crystal	symmetry	method	total magnetic moment per atom [μ_B/atom]
CoPt2Cu2	R3m	GGA-PBEsol	0.39